| formula | symmetry | functional | remark | result |
|---|---|---|---|---|
| Zr₂FeCu | P4/mmm | r2SCAN | With all its spins parallel, the crystal lies 6.4 meV per spin above this order in r2SCAN, which is far more than in the model. So its spins don't follow the model, and none of these values can be relied on | mean spins by Hirshfeld partitioning (Fe) 1.72 μB |
| CoRu₃ | P6₃/mmc | r2SCAN | - | mean spins by Hirshfeld partitioning (Co) 1.30 μB |